Simulation summary

Sc3BiTe2, (001) film, about 12 Å thick (on the ordered crystal's own axes), with S for the outermost Te; r2SCAN meta-GGA; work function Φ 2.89 eV